According to r²SCAN, ScInGa2O6 (#146) (on the lattice of ScAl2InO6) (remark: doubtful) has a hole effective mass (harmonic mean over directions) of 2.610 mₑ. According to PBE0@PBE, HgZn3S2Se2 (#38) (+2% biaxial strain in the (010) plane, other dimensions held) has a theoretical band-gap energy of 2.4 eV. According to PET-MAD-S 1.6 (machine-learned potential), MgZn2O3 (#156) (remark: without LO-TO splitting) has a highest optical phonon frequency at Γ of 602 cm⁻¹. At the PBEsol level, In2SbF (#129) shows a density of states within about 0.2 eV of the Fermi energy of 0.395 states/eV per atom. At the GW (G₀W₀@PBE) level, tetragonal GeS2 (#122) shows a theoretical direct gap Eg,dir of 3.718 eV. At the HSEsol level, Na3As (Fm-3m) shows a theoretical band-gap energy of 0.8 eV. According to PBE, Mo7CrN8 (#8) (-1% biaxial strain in the (001) plane) has an atomic volume of 10 Å³/atom. According to r²SCAN, Ca2AuN (#225) (at 7.5 GPa) has a theoretical band-gap energy of 0.5 eV.